DFT results

- BaRhIn6 (P4/mmm, No. 123): r2SCAN meta-GGA shear modulus G 27.0 GPa, Young's modulus E 70.2 GPa, Poisson's coefficient ν 0.30, density 7.37 g/cm³, bulk modulus −V(∂P/∂V) 57.6 GPa, Ranganathan–Ostoja-Starzewski anisotropy index 0.05
- SrP (P-62m, No. 189): r2SCAN + SOC spin-splitting energy ΔE (VB) 0.00 meV, conduction-band spin splitting Δ_c 0.00 meV